Cu2Ga2SSe3 [C2] was studied in HSE06, where its formation enthalpy equals -0.66 eV/atom.